{"formula": "YMg2CuAu4", "sg": "R-3m", "xc": "r2SCAN", "CIELAB lightness L*": 84, "a* coordinate in CIELAB color space": 6, "CIELAB yellow-blue coordinate b*": 9, "CIELAB chroma": 11}
{"formula": "La2AuGa", "sg": "P4/mmm, No. 123", "xc": "r2SCAN", "CIELAB lightness L*": 82, "a* coordinate in CIELAB color space": 0.00, "CIELAB yellow-blue coordinate b*": 2, "CIELAB chroma": 2}
{"formula": "CaHf2Zr3N6", "sg": "C2/m", "xc": "r2SCAN", "CIELAB lightness L*": 90, "a* coordinate in CIELAB color space": -13, "CIELAB yellow-blue coordinate b*": 64, "CIELAB chroma": 65}
{"formula": "YPt4Ga2Al", "sg": "R-3m, No. 166", "xc": "r2SCAN", "CIELAB lightness L*": 84, "a* coordinate in CIELAB color space": -4, "CIELAB yellow-blue coordinate b*": 10, "CIELAB chroma": 11}
{"formula": "CaPdPb", "sg": "P-62m", "xc": "r2SCAN", "CIELAB lightness L*": 82, "a* coordinate in CIELAB color space": -6, "CIELAB yellow-blue coordinate b*": 9, "CIELAB chroma": 11}
{"formula": "Zr3Rh2Si3", "sg": "Cmcm", "xc": "r2SCAN", "CIELAB lightness L*": 74, "a* coordinate in CIELAB color space": 1, "CIELAB yellow-blue coordinate b*": 0.00, "CIELAB chroma": 1}
{"formula": "Sc2W4Si5", "sg": "Ibam", "xc": "r2SCAN", "CIELAB lightness L*": 76, "a* coordinate in CIELAB color space": 1, "CIELAB yellow-blue coordinate b*": 2, "CIELAB chroma": 2}
{"formula": "Ta4W5Mo4", "sg": "C2/m, No. 12", "xc": "r2SCAN", "CIELAB lightness L*": 80, "a* coordinate in CIELAB color space": 1, "CIELAB yellow-blue coordinate b*": 3, "CIELAB chroma": 3}
{"formula": "CaYPt", "sg": "C2/m", "xc": "r2SCAN", "CIELAB lightness L*": 78, "a* coordinate in CIELAB color space": -3, "CIELAB yellow-blue coordinate b*": 14, "CIELAB chroma": 15}
{"formula": "CaZn2Al4", "sg": "Cmmm", "xc": "r2SCAN", "CIELAB lightness L*": 87, "a* coordinate in CIELAB color space": 0.00, "CIELAB yellow-blue coordinate b*": -1, "CIELAB chroma": 1}
{"formula": "SrIr6In12", "sg": "R-3m, No. 166", "xc": "r2SCAN", "CIELAB lightness L*": 76, "a* coordinate in CIELAB color space": 0.00, "CIELAB yellow-blue coordinate b*": 4, "CIELAB chroma": 4}
{"formula": "Eu2PI", "sg": "R-3m, No. 166", "xc": "r²SCAN+rVV10", "CIELAB lightness L*": 55, "a* coordinate in CIELAB color space": -1, "CIELAB yellow-blue coordinate b*": -2, "CIELAB chroma": 2}
{"formula": "CaLa", "sg": "P-3m1, No. 164", "xc": "r2SCAN", "CIELAB lightness L*": 83, "a* coordinate in CIELAB color space": -2, "CIELAB yellow-blue coordinate b*": 4, "CIELAB chroma": 4}
{"formula": "TaNb4C5", "sg": "Immm, No. 71", "xc": "r2SCAN", "CIELAB lightness L*": 72, "a* coordinate in CIELAB color space": 3, "CIELAB yellow-blue coordinate b*": 13, "CIELAB chroma": 13}
{"formula": "Sr2AgAl3Ge4", "sg": "P-4m2, No. 115", "xc": "r2SCAN", "CIELAB lightness L*": 77, "a* coordinate in CIELAB color space": -1, "CIELAB yellow-blue coordinate b*": -3, "CIELAB chroma": 3}
{"formula": "Mg2Ir5AlB2", "sg": "P4/mbm, No. 127", "xc": "r2SCAN", "CIELAB lightness L*": 71, "a* coordinate in CIELAB color space": 2, "CIELAB yellow-blue coordinate b*": 0.00, "CIELAB chroma": 2}
{"formula": "Mg8Pt2In", "sg": "C2/m, No. 12", "xc": "r2SCAN", "CIELAB lightness L*": 91, "a* coordinate in CIELAB color space": 0.00, "CIELAB yellow-blue coordinate b*": 0.00, "CIELAB chroma": 1}
{"formula": "Sr2CaLaPt", "sg": "P4/mmm", "xc": "r2SCAN", "CIELAB lightness L*": 82, "a* coordinate in CIELAB color space": -3, "CIELAB yellow-blue coordinate b*": 20, "CIELAB chroma": 20}
{"formula": "Ba2Pt4Ge3As", "sg": "P-4m2, No. 115", "xc": "r2SCAN", "CIELAB lightness L*": 79, "a* coordinate in CIELAB color space": -1, "CIELAB yellow-blue coordinate b*": 16, "CIELAB chroma": 16}
{"formula": "MgAu8In2", "sg": "C2/m", "xc": "r2SCAN", "CIELAB lightness L*": 89, "a* coordinate in CIELAB color space": 0.00, "CIELAB yellow-blue coordinate b*": 5, "CIELAB chroma": 5}
{"formula": "La2YRu", "sg": "Pnma", "xc": "r2SCAN", "CIELAB lightness L*": 80, "a* coordinate in CIELAB color space": 0.00, "CIELAB yellow-blue coordinate b*": -2, "CIELAB chroma": 2}
{"formula": "BaSn4Bi2", "sg": "C2/m, No. 12", "xc": "r²SCAN+rVV10", "CIELAB lightness L*": 87, "a* coordinate in CIELAB color space": 2, "CIELAB yellow-blue coordinate b*": 0.00, "CIELAB chroma": 2}
{"formula": "TiNbGa", "sg": "P6_3/mmc, No. 194", "xc": "r2SCAN", "CIELAB lightness L*": 80, "a* coordinate in CIELAB color space": -1, "CIELAB yellow-blue coordinate b*": 2, "CIELAB chroma": 2}
{"formula": "Ta4RhSi", "sg": "P4/mcc", "xc": "r2SCAN", "CIELAB lightness L*": 78, "a* coordinate in CIELAB color space": 2, "CIELAB yellow-blue coordinate b*": -1, "CIELAB chroma": 2}
{"formula": "YZrAl4", "sg": "F-43m, No. 216", "xc": "r2SCAN", "CIELAB lightness L*": 82, "a* coordinate in CIELAB color space": 0.00, "CIELAB yellow-blue coordinate b*": 4, "CIELAB chroma": 4}
{"formula": "La2Ir4CuSi3", "sg": "P-4m2, No. 115", "xc": "r2SCAN", "CIELAB lightness L*": 78, "a* coordinate in CIELAB color space": -1, "CIELAB yellow-blue coordinate b*": 4, "CIELAB chroma": 4}
{"formula": "VCoNiRh", "sg": "Pmmm", "xc": "r2SCAN", "CIELAB lightness L*": 87, "a* coordinate in CIELAB color space": -1, "CIELAB yellow-blue coordinate b*": 0.00, "CIELAB chroma": 1}
{"formula": "Ba2BiZnO5", "sg": "Cmc2_1, No. 36", "xc": "r2SCAN", "CIELAB lightness L*": 46, "a* coordinate in CIELAB color space": -2, "CIELAB yellow-blue coordinate b*": 0.00, "CIELAB chroma": 2}
{"formula": "CsHgPo", "sg": "Immm", "xc": "r²SCAN+rVV10", "CIELAB lightness L*": 60, "a* coordinate in CIELAB color space": 4, "CIELAB yellow-blue coordinate b*": -6, "CIELAB chroma": 7}
{"formula": "ScAgAuAl", "sg": "F-43m", "xc": "r2SCAN", "CIELAB lightness L*": 78, "a* coordinate in CIELAB color space": 0.00, "CIELAB yellow-blue coordinate b*": 10, "CIELAB chroma": 10}
{"formula": "Mg2RhIr2Zn5", "sg": "P4/mbm, No. 127", "xc": "r2SCAN", "CIELAB lightness L*": 73, "a* coordinate in CIELAB color space": 0.00, "CIELAB yellow-blue coordinate b*": 2, "CIELAB chroma": 2}
{"formula": "ErCuP2", "sg": "Pnma, No. 62", "xc": "r2SCAN", "CIELAB lightness L*": 72, "a* coordinate in CIELAB color space": -2, "CIELAB yellow-blue coordinate b*": 0.00, "CIELAB chroma": 2}